AlInGa2S6 [R3, rhombohedral], +1.8% shear strain between [0001] and [1-100]; DFT-PBEsol; mean NN distance: 2.392 angstrom; shortest Ga–neighbor distance in the first coordination shell: 2.368 angstrom; maximum distance from Ga to its first-shell neighbors: 2.645 angstrom
BiAsSb6Se12 [Pm, monoclinic], +1% biaxial strain in the (001) plane, other dimensions held; PBE+D3(BJ); mean NN distance: 2.798 angstrom; shortest Bi–neighbor distance in the first coordination shell: 2.908 angstrom; maximum distance from Bi to its first-shell neighbors: 2.979 angstrom